Task: estimate the hybrid DFT (HSE06) result for Rb2CuPd2S4 (space group Pm).
Answer: calculated electronic band gap 1.49 eV

Q: What does hybrid DFT (HSE06) give for CsAg₂Fe₃F₁₂ (space group P1)?
A: The calculated electronic band gap is 2.95 eV.

Q: What does HSE06+D3 give for NbVS₄ (space group Pmma)?
A: The calculated electronic band gap is 0.45 eV.

Q: What does hybrid DFT (HSE06) give for Sr₂RhO₅ (space group P2₁2₁2₁)?
A: The calculated electronic band gap is 1.27 eV.